Simulation summary

We ran HSE06 on Ge on Si's site next to interstitial Co in diamond cubic Si [Fd-3m] (charge +1, spin 1, about C2v symmetry, nucleus: Si with 4 Si at 2.35 to 2.39 Å and 1 Co at 2.42 Å, 2.42 Å from the atom with the most spin, mean of 2 alike) and found that its integrated spin magnetization in the atom's Voronoi volume is 0.033 electrons, its s-orbital spin population in the atom's PAW sphere is 0.002 electrons, its N_p↑ − N_p↓ in the atom's PAW sphere is 0.019 electrons and its integrated d spin density inside the atomic PAW sphere is -0.003 electrons.